DFT results

| Formula | Space group | System | Method | Remark | Result |
|---|---|---|---|---|---|
| PtSbAs | P213 | - | r²SCAN+rVV10 | - | modulus of elasticity in shear 84 GPa; Young's modulus (Y) 210 GPa |
| NaPrCd2S4 | P-3m1 | carriers: electrons | full matrix elements in PBEsol, on HSE06's bands | - | electron mobility calculated with full electron–phonon matrix elements 170 cm² V⁻¹ s⁻¹ |
| SbPo2Te2 | R-3m | (01-18) face | r²SCAN+rVV10 | - | surface energy γ 0.30 J/m2 |
| CrWO4 | P-421m | - | Boltzmann equation in r²SCAN | without scattering by spins | ratio of largest to smallest principal lattice thermal conductivity at 300 K from the phonon Boltzmann equation at the r²SCAN level 1.38; κ_lat along the lowest-conductivity axis (T = 300 K, BTE, r²SCAN) 13.61 W m-1 K-1; lattice thermal conductivity (κxx + κyy + κzz)/3 at 300 K in r2SCAN 17.1 W m-1 K-1 |
| Ga2Te5 | C2/m | temperature: 600, bands: hse06, carriers: holes, doping: 19 | strained cells' levels (r²SCAN, without spin-orbit coupling) | - | deformation potential constant for holes 2.2 eV |
| Ba3CdTe5 | P63/m | - | r²SCAN+rVV10 | - | theoretical Kane parameter Ep for the transition across the lowest direct bandgap 0.23 eV |
| Sn3Ge | P-4 | temperature: 300, bands: hse06, doping: 20 | Boltzmann transport with scattering in proportion to the density of states (r²SCAN's bands fitted to HSE06's, with spin-orbit coupling) | - | S (p = 10²⁰ cm⁻³, T = 300 K, τ⁻¹ ∝ DOS) 36 μV K⁻¹ |
| FeSn2SbO8 | P2 | - | r²SCAN+U | - | magnetic moment 0.00 μB/atom |
| SrGe3Se4 | R3m | - | B3LYP | - | electronic part of the relative permittivity (εel) 6.48; lowest Γ-point optical vibrational wavenumber 46 cm-1; frequency of the highest optical mode at the Γ point (LO–TO splitting included) 210 cm-1 |
| ordered Ge0.75Si0.25O2 | Cmmm | temperature: 300 | r²SCAN | - | c-axis κ_lat at 300 K from first-principles Boltzmann transport (r²SCAN) 47.54 W m-1 K-1 |
| Ni3In2Ga | P-6m2 | - | GGA-PBEsol | - | magnetic moment 0.00 μB/atom |
| Cs2TlNiO3 | P-1 | - | r²SCAN+U | - | magnetic moment 0.00 μB/atom |
| stishovite (SiO2) | P42/mnm | temperature: 600 | Boltzmann equation in r²SCAN | - | lattice thermal conductivity (κxx + κyy + κzz)/3 at 600 K in r2SCAN 34.8 W m-1 K-1; κ_lat along the lowest-conductivity axis (T = 600 K, BTE, r²SCAN) 26.72 W m-1 K-1; ratio of largest to smallest principal lattice thermal conductivity at 600 K from the phonon Boltzmann equation at the r²SCAN level 1.91; average frequency-normalised phonon linewidth at 600 K (Boltzmann transport, r2SCAN) 1.20 %; ratio of coherence conductivity κc to total lattice thermal conductivity κL at 600 K (BTE with the r2SCAN functional) 2.00 % |
| Ag3Cd3Ga11Te20 | R3 | - | r²SCAN+rVV10 | - | theoretical band gap Eg 1.22 eV |
| Cs12Cu5V6O24 | P-1 | - | r²SCAN+U | the magnetic order is undecided | magnetic moment 0.02 μB/atom |
| Sb2O2BrF | P-1 | - | r²SCAN+rVV10 | - | formation energy from the elements -1.51 eV atom⁻¹ |